Simulation summary

formula; case; theory; remark; closest approach of the projectile to any Si atom [Å]; greatest recoil energy of any of the slab's Si atoms [eV]
bare Si(100), with buckled dimers (p(2×2)); one impact of a neutral 75 eV Ar atom, incident along the normal, on a line that passes 1.79 Å from Si at the top and 0.84 Å from Si 1.4 Å below the top, slab at 0 K; r²SCAN molecular dynamics; one trajectory, not a mean; 1.40; 20.29